Simulation summary

compound	symmetry	theory	result	experiment
Al2SiO5	I41/amd	DFT (r2SCAN)	K0 224 GPa	Al2SiO5 (sillimanite, Pnma): bulk modulus = 166.4 GPa (single crystal, Reuss average from single-crystal constants, Brillouin scattering)
PtSiS	Pmn21	r2SCAN+rVV10	theoretical band gap 0.72 eV	-